Computed values

When a nanosheet of monoclinic WMo2S3Te3 (space group No. 8) (thickness 1 layer) is calculated with DFT (LDA) (remark: doubtful), the electron affinity is 5.03 eV.